Calculated properties

r2SCAN+D3(BJ) gives Hg3Zn2Te5(100) [C2, #5] (5.0 Å film) a surface energy of 0.4 J/m².
PET-OMAD-S (machine-learned potential) predicts that TiHf2NbC4(11-20) [R3m, #160] (6.4 Å film) has a surface energy of 3.6 J/m².
HSE06 hybrid DFT gives Mg3PtAu2(101) [P4/mmm, #123] (6.0 Å film) (remark: doubtful: it includes the strain energy of another functional's geometry) a surface energy of 1.2 J/m².
BEEF-vdW gives Pd8SnAs2(100) [P-1, #2] (13.4 Å film) (remark: doubtful: it includes the strain energy of another functional's geometry) a surface energy of 1.0 J/m².
r2SCAN+D3(BJ)-ATM gives SrSeO3(100) [Pnma, #62] (6.2 Å film) a surface energy of 0.4 J/m².
MACE-MPA-0 (machine-learned potential) gives PdNiGe(10-10) [P-62m, #189] (21.5 Å film) a surface energy of 1.4 J/m².
vdW-DF2 gives SrAu2SnS4(100) [I222, #23] (6.5 Å film) (remark: doubtful: it includes the strain energy of another functional's geometry) a surface energy of 0.4 J/m².
r2SCAN meta-GGA predicts that MgPdGa(010) [Pnma, #62] (4.2 Å film) has a surface energy of 1.2 J/m².
r2SCAN meta-GGA gives Mg5Cu(10-10) [P-62m, #189] (4.6 Å film) a surface energy of 0.9 J/m².
HSE06 hybrid DFT gives W4B3(110) [C2/m, #12] (11.8 Å film) (remark: doubtful: it includes the strain energy of another functional's geometry) a surface energy of 3.9 J/m².
DFT (PBEsol) gives Sn2Ge3C(11-20) [P3m1, #156] (3.9 Å film) a surface energy of 0.6 J/m².
DFT (PBEsol) gives Ba4GaO(100) [Pmn2_1, #31] (10.6 Å film) a surface energy of 0.3 J/m².
r2SCAN+rVV10 predicts that mu-Ta6Ni7(10-11) (12.3 Å film) has a surface energy of 3.3 J/m².
DFT-LDA gives the (101) surface of NiCu4Al5 [P4/mmm] (11.6 Å film) (remark: doubtful: it includes the strain energy of another functional's geometry) a surface energy of 1.7 J/m².
AM05 gives the (110) surface of Ti3In [Fm-3m] (6.9 Å film) (remark: doubtful: it includes the strain energy of another functional's geometry) a surface energy of 1.9 J/m².
HSE12+SOC predicts that Ni2AuSn2(11-20) [P3m1, #156] (8.5 Å film) (remark: doubtful: it includes the strain energy of another functional's geometry) has a surface energy of 1.2 J/m².
PBEsol+D3(BJ) gives the (010) surface of In2Ga3P2Sb3 [Cm] (8.5 Å film) (remark: doubtful: it includes the strain energy of another functional's geometry) a surface energy of 0.8 J/m².
DFT (PBEsol) predicts that TiTaNbRh(110) [F-43m, #216] (8.9 Å film) has a surface energy of 2.5 J/m².
PET-OMAD-S (machine-learned potential) predicts that Hf2NbC3(001) [I4/mmm, #139] (6.8 Å film) has a surface energy of 1.8 J/m².
DFT (PBEsol) gives PdAl(110) [P2_13, #198] (3.4 Å film) a surface energy of 1.8 J/m².
BEEF-vdW gives Y4SeS2(10-11) [R-3m, #166] (13.3 Å film) (remark: doubtful: it includes the strain energy of another functional's geometry) a surface energy of 1.1 J/m².
LAK gives the (100) surface of Cs2Te3 [Immm] (6.6 Å film) (remark: doubtful: it includes the strain energy of another functional's geometry) a surface energy of 0.4 J/m².
WC predicts that AlAs(110) (12.1 Å film) (remark: doubtful: it includes the strain energy of another functional's geometry) has a surface energy of 0.8 J/m².
optB88-vdW gives Hf2TiRh3(101) [P4/mmm, #123] (8.8 Å film) (remark: doubtful: it includes the strain energy of another functional's geometry) a surface energy of 2.3 J/m².